{"formula": "diamond cubic silicon", "sg": "#227", "case": "Al(Si)-O(i) complex, charge -1, C1 but nearly Cs symmetry, local vibrational mode: the highest of 2, an asymmetric Si-O-Al stretch", "xc": "RPBE at r2SCAN's lattice", "harmonic wavenumber for a supercell of 64 lattice sites with single-k-point sampling [cm-1]": 1032}
{"formula": "SiO2 (amorphous, surface OH: 4.1 nm⁻²)", "case": "band of the Si-O stretch of OH bonded to Si (mixed with the motion of the slab's own bonds; the lower in wavenumber of 2 such; 2 modes per cell) at the reacting site after the step O-H* + O-HfCl3* → (O)2HfCl2* + HCl (earlier: HfCl4 binds at O-H and loses Cl as HCl), 1.5 nm² cell", "xc": "r2SCAN+rVV10", "remark": "such values missed their lab check in r2SCAN+rVV10; one small patch, and a learned potential made the glass; the product may have lower forms", "intensity-weighted band center in the harmonic approximation [cm-1]": 961, "harmonic band position after H → D exchange [cm-1]": 939}